Computed values

monoclinic ZnLiNaSeS (space group Cm) by PET-OMAD-S+D3(BJ) (machine-learned potential) -> isotropic aggregate VS 2.657 km/s, Debye temperature derived from elastic moduli 334.0 K
MgCd3SeTe3 (space group Amm2) by r2SCAN -> isotropic aggregate VS 1.656 km/s, Debye temperature derived from elastic moduli 172.4 K
rhombohedral AlGa3In3P7 (space group R3m) by PBEsol -> isotropic aggregate VS 3.100 km/s, Debye temperature derived from elastic moduli 364.6 K
monoclinic ordered Zn0.25Cd0.75Se0.25S0.5Te0.25 (space group Cm) by Stillinger-Weber (force field) -> isotropic aggregate VS 2.443 km/s, Debye temperature derived from elastic moduli 272.5 K
cubic OsSrBaH6 (space group F-43m) by PET-OMat-S+D3(BJ) (machine-learned potential) -> isotropic aggregate VS 1.920 km/s, Debye temperature derived from elastic moduli 270.2 K
hexagonal Ni5Mn (space group P-6m2) by PBEsol -> isotropic aggregate VS 3.208 km/s, Debye temperature derived from elastic moduli 490.6 K
Al2S2Se (space group Imm2) by PBEsol -> isotropic aggregate VS 2.649 km/s, Debye temperature derived from elastic moduli 311.0 K
tetragonal ScYP2 (space group P4/mmm) by r2SCAN -> isotropic aggregate VS 4.132 km/s, Debye temperature derived from elastic moduli 493.1 K
tetragonal ordered HfSn0.5Ge0.5O4 (space group I-4m2) by MACE-MPA-0+D3(BJ) (machine-learned potential) -> isotropic aggregate VS 2.772 km/s, Debye temperature derived from elastic moduli 400.7 K
triclinic Ag3InAu4Sr4 (space group P1) by PET-OMAD-S (machine-learned potential) -> isotropic aggregate VS 1.408 km/s, Debye temperature derived from elastic moduli 162.3 K
BeHgS2 (space group R3m) by PBEsol -> isotropic aggregate VS 2.206 km/s, Debye temperature derived from elastic moduli 274.3 K
monoclinic ordered Sn0.5Ge2.5N4 (space group Pm) by PET-OMAD-S+D3(BJ) (machine-learned potential) -> isotropic aggregate VS 3.353 km/s, Debye temperature derived from elastic moduli 477.3 K
rhombohedral Co4Ir (space group R-3m) by PBEsol -> isotropic aggregate VS 3.230 km/s, Debye temperature derived from elastic moduli 475.3 K
monoclinic GaIn4ScN6 (space group C2/m) by PBEsol -> isotropic aggregate VS 3.612 km/s, Debye temperature derived from elastic moduli 525.2 K
TaNbW8Mo2 (space group P-1) by SevenNet-l3i5 (machine-learned potential) -> isotropic aggregate VS 2.158 km/s, Debye temperature derived from elastic moduli 285.6 K
monoclinic PbCdSr2S4 (space group P2/m) by PBEsol -> isotropic aggregate VS 2.313 km/s, Debye temperature derived from elastic moduli 264.0 K